Compound, Symmetry, Case, expt., Theory, Remark, Result
rhombohedral Cs₂Rb₂HgBi₂ intermetallic, #166, -, -, r2SCAN+D3(BJ)-ATM, -, computed bandgap energy 0.7 eV
Sc2VAlO6, R3, "Zn substituting for Al, 1 in 4", -, HSE06 hybrid DFT, doubtful: the cell isn't fully relaxed, ΔE_sub 4.7 eV
Sr2TcO4, I4/mmm, "(001) surface, 6.4 Å film", -, SevenNet-l3i5 (machine-learned potential), -, specific surface energy 0.6 J m-2
monoclinic MoO₂Rb₂S₂, #15, "(001) slab, 8.4 Å slab", -, r2SCAN+SOC, -, specific surface energy 0.2 J m-2
NiAl5, I4/mcm, "neutral Ni vacancy, 48-atom cell", -, TPSS, -, density of states within about 0.4 eV of the Fermi energy 0.311 states/eV per atom
rhombohedral Ca₂NiCu intermetallic, #160, "(112̄0) slab, 8.1 Å slab", -, WC, -, computed bandgap energy 0.0 eV
tetragonal tin sulfide SnS₂, #122, "Bi_Sn defect, 1 of 10 replaced", SnS2 (P-3m1): band gap 2.1 eV (n-type), evGW@r2SCAN, doubtful, computed maximum bandgap in the neighbourhood of the Fermi energy 1.552 eV
CaLa2Te3, P-3m1, "neutral La-on-Ca antisite, 24-atom cell", -, r2SCAN meta-GGA, -, density of states within about 0.4 eV of the Fermi energy 0.553 states/eV per atom
tetragonal CNO₂Y₄, #139, -, -, SOGGA, -, density of states within about 0.4 eV of the Fermi energy 0.205 states/eV per atom
orthorhombic tantalum vanadium nitride Ta₃VN₃, #42, -, -, BEEF-vdW, -, computed bandgap energy 0.0 eV
rhombohedral yttrium scandium nitride YScN₂, #160, "V_Sc⁰ defect (site 2 of 4), 48-atom simulation cell", -, r2SCAN meta-GGA, -, average displacement of first-nearest-neighbor atoms away from the defect site 0.179 angstrom; maximum host-atom displacement 0.181 angstrom
hexagonal C₂GePTi₄, #187, "V_Ti⁰ defect (site 2 of 2), 32-atom simulation cell", -, r2SCAN meta-GGA, -, average displacement of first-nearest-neighbor atoms away from the defect site 0.097 angstrom; maximum host-atom displacement 0.097 angstrom
rhombohedral Cl₆K₂SbTl, #146, "Clᵢ⁰ defect, 30-atom supercell, elemental reference states", -, r2SCAN+D3(BJ), -, formation enthalpy -0.3 eV
tetragonal Cd₂Cs₃O₈Ti₂Tl, #81, -, -, r2SCAN meta-GGA, -, electron effective mass m* 0.72 m_0
monoclinic Cd₃Se₂Te₄Zn₃, #8, -, -, DFT (PBEsol), -, E_form -0.4 eV per atom
tetragonal Co₆Pd intermetallic, #139, -, -, DFT (PBEsol), -, softest optical mode frequency at q = 0 (negative if unstable) 95.86 cm-1